Simulation summary

| compound | space group | theory | result |
|---|---|---|---|
| FrLuTe$_{4}$ | P4/nbm | r²SCAN+rVV10 | Te 5p-band center vs. VBM (occupied states) -3.20 eV |
| Sn$_{4}$SBr$_{6}$ | C2/m | r²SCAN+rVV10 | Br 4p-band center vs. VBM (occupied states) -2.55 eV |
| C$_{4}$H$_{10}$Cl$_{4}$HfSe$_{2}$ | P2$_{1}$ | r²SCAN+rVV10 | Cl 3p-band center vs. VBM (occupied states) -2.09 eV |
| RbMn2PuBr8 | P-3 | r²SCAN+U | Pu 5f-band center vs. VBM (occupied states) -0.80 eV; occupation n_4p per Br atom 5.5; Br 4p-band center vs. VBM (occupied states) -2.00 eV |
| zinc tin antimonide | I$\bar{4}$2d | r²SCAN+rVV10 | Sb 5s-band center vs. VBM (occupied states) -9.55 eV; occupation n_5p per Sb atom 3.8; Sb 5p-band center vs. VBM (occupied states) -2.81 eV |
| Cs$_{3}$TlSe$_{3}$ | C2/m | r²SCAN+rVV10 | Se 4p-band center vs. VBM (occupied states) -0.73 eV |
| chalcopyrite ZnGeSb$_{2}$ | - | r²SCAN+rVV10 | Sb 5s-band center vs. VBM (occupied states) -9.67 eV; occupation n_5p per Sb atom 3.7; Sb 5p-band center vs. VBM (occupied states) -3.04 eV |
| BaLaAgS$_{3}$ | Pnma | r²SCAN+rVV10 | La 4f-band center vs. VBM (occupied states) -1.10 eV; occupation n_3p per S atom 5.0; S 3p-band center vs. VBM (occupied states) -1.82 eV |
| manganese thiogallate | I$\bar{4}$2m | DFT-r2SCAN | S 3p-band center vs. VBM (occupied states) -2.94 eV |
| Ba$_{2}$LuAg$_{5}$S$_{6}$ | C2/m | DFT-r2SCAN | Lu 4f-band center vs. VBM (occupied states) -4.78 eV; occupation n_3p per S atom 5.1; S 3p-band center vs. VBM (occupied states) -2.69 eV |
| CsAcS2 | R-3m | r²SCAN+rVV10 | S 3p-band center vs. VBM (occupied states) -0.76 eV |
| Ba2GeTe2S2 | P21/m | r²SCAN+rVV10 | Te 5s-band center vs. VBM (occupied states) -10.27 eV; occupation n_5p per Te atom 4.8; Te 5p-band center vs. VBM (occupied states) -1.60 eV; occupation n_3p per S atom 5.0; S 3p-band center vs. VBM (occupied states) -2.52 eV |